Computed values

HSE06 ΔSCF on r2SCAN geometries predicts that the vacancy-magnesium pair (VO–MgHf) in HZO (Pc) (polar orthorhombic phase, Hf and Zr in alternate (001) planes, charge -2, on the O site with 2 Hf at 2.13 to 2.25 Å and 2 Zr at 2.13 to 2.26 Å, atom: Hf with 6 O at 2.06 to 2.21 Å, 2.1 Å from the defect) (remark: such values missed their lab check, which had only other elements; the frozen core may make Hf's shifts 10 to 20% too large) has a Hf 4f BE shift vs. pristine crystal of -1.26 eV. rev-vdW-DF2//r2SCAN+rVV10 gives the reaction HBpin → C6H12BO2* + H* (by C-H scission; HBpin = pinacolborane) on bare Mo(110) (1.12 nm² cell) (remark: r2SCAN+rVV10 missed its lab check on barriers) a ΔE‡ (from the adsorbed state) of 0.67 eV and a ΔE‡ relative to the separated reactants of -1.13 eV. DFT (r2SCAN) gives an O atom (neighbours In at 2.07 Å (which has 5 O), In at 2.15 Å (6 O), In at 2.17 Å (4 O), In at 2.27 Å (6 O); 2.79 Å from the defect) at an O vacancy (charge +1; the missing O was bonded to 3 In; nearest metals In at 2.0 Å, In at 2.2 Å, In at 2.3 Å, Ga at 3.3 Å and Ga at 3.7 Å) in low-density a-InGaZnO4 model with ρ = 4.75 g·cm⁻³ (remark: a learned potential made the glass; this form is never the stable one in HSE06) an integrated s spin density within the atom's PAW sphere of 0.009 electrons and a p contribution to the atom's net spin in its projector augmented-wave (PAW) sphere of 0.078 electrons. PBEsol on HSE06 geometries gives the hydrogen-fluorine pair (H_i–F_i) in m-zirconia (charge -1, spin 1/2, about C1 symmetry, nucleus: Zr with 7 O at 2.06 to 2.28 Å, 3.34 Å from the atom with the most spin) (remark: this charge is never the stable one) a site spin magnetisation (Voronoi-cell integration) of 0.043 electrons. LAK on r2SCAN geometries predicts that an In atom (bonded to 6 O at 2.10 to 2.40 Å) in amorphous In2O3 (defect-free, quenched sample 3) (remark: such values missed their lab check, which had only other elements; a learned potential made the glass) has a ¹¹⁵In C_Q of -213 MHz. DFT (LDA) predicts that perovskite SrTiO3:La,Al (1 La_Sr + 1 Al_Ti per 4 f.u.) (lowest-energy site configuration examined, film of (110) orientation biaxially strained to +2%, P1 space group, pseudocubic axes with b ≥ a, single domain at 0 K with the lattice held fixed) (remark: the same calculation in r2SCAN+rVV10 missed its lab check; functionals disagree on how polar it is; for one orientation of the dopants; the cell is polar, so this may be a frozen ferroelectric's response; omits the quantum motion that keeps real SrTiO3 non-polar) has a minimum eigenvalue of the total (electronic + ionic) dielectric tensor of 87.9, a second-largest principal static dielectric constant of 104 and a largest principal static dielectric constant of 233. HISS gives DB_Si (Ge2O back-bond configuration) near the Si0.75Ge0.25(001)/SiO2/HfO2 interface (Si0.75Ge0.25 at the in-plane lattice constant of Si) (0.4 Å into the Si0.75Ge0.25 from interface 4, the lower (001) face of Si0.75Ge0.25 against SiO2, total charge -1, reaction: Si-H + H in a bond of the channel → bare Si + H2) (remark: one path at one site in one model; the bonds that change differ from those named; the same calculation in HSE06 missed its lab check) an E_a (forward) of 1.79 eV. hybrid DFT (HSE06) predicts that a freestanding buckled arsenene monolayer with one adsorbed H atom (remark: not checked against measurements) has a binding energy of the free neutral atom to the sheet (positive if bound) of 1.16 eV.